DFT results

When Al(CH3)3 adsorbed on Ru(0001) precovered with 5.9 CH3 per nm² (1.02 nm² cell) is calculated with rev-vdW-DF2 (remark: the layer rearranges into a higher form than its reference, and a lower one may exist), the minimum bond length from adsorbed-species aluminum to surface ruthenium is 2.53 Å, the minimum bond length from adsorbed-species carbon to surface ruthenium is 2.25 Å and the largest Al-C bond length inside the adsorbate is 2.28 Å. When AlMeCl2 adsorbed on bare RuAl(110) (molecular adsorbate, areal density 1.00 nm⁻²) is calculated with vdW-DF2 (remark: at best metastable, as a reacted form is lower in r2SCAN+rVV10), the min. d(Al–Ru), adsorbate Al to surface Ru is 2.81 Å.